{"compound": "SrHOCl", "space_group": "P6_3mc", "system": "biaxial ε∥ = +0.75%, (11-20) plane", "method": "sX-LDA", "calculated direct band gap [eV]": 5.952}
{"compound": "NbVRu4Zn2", "space_group": "P4/mmm", "system": "+1% uniaxial strain along [110], other dimensions held", "method": "DFT (PBEsol)", "electronic DOS in a window of about ±0.2 eV centered on the Fermi energy [states/eV per atom]": 0.644, "total energy per atom referenced to zero strain [meV per atom]": 1.505, "axial stress under uniaxial loading (tensile positive) [GPa]": 3.983}
{"compound": "ordered NaPt2Se0.5S2.5", "space_group": "Cm", "method": "hybrid DFT (HSE06)", "D_calc [g/cc]": 6.967, "mean distance to the closest neighbouring atom [Å]": 2.458, "unit-cell parameter a [Å]": 12.30, "b [Å]": 7.048, "c [Å]": 7.198, "lattice angle β of the conventional cell [°]": 125.5}
{"compound": "Zr3Rh2PdAl3", "space_group": "P-62m", "method": "PET-OMat-S (machine-learned potential)", "E_f [eV atom⁻¹]": -0.83}
{"compound": "HfTi3Al8", "space_group": "Cm", "method": "PET-OMat-S (machine-learned potential)", "min. optical phonon freq. at Γ (imag. as negative) [1/cm]": 115.1}
{"compound": "CrFe2Ni5", "space_group": "I4/mmm", "method": "SCAN+rVV10", "electronic DOS in a window of about ±0.2 eV centered on the Fermi energy [states/eV per atom]": 0.855, "degree of spin polarisation around EF [%]": -0.55, "maximum spin magnetic moment on a single atom [Bohr magnetons]": 2.862}
{"compound": "Mg2Cd4Se5S", "space_group": "P1", "method": "vdW-DF", "remark": "doubtful: it includes the strain energy of another functional's geometry", "E_f [eV atom⁻¹]": -0.92}
{"compound": "Co5Ni3Pt2", "space_group": "Amm2", "system": "strained +6.75% in shear between [010] and [001]", "method": "DFT (r2SCAN)", "magnetic moment [μ_B/atom]": 1.27}